First-principles data

Calculations on a nanosheet of In2SeS with HSE06@PBE (remark: doubtful) yield an ionization energy of 6.56 eV.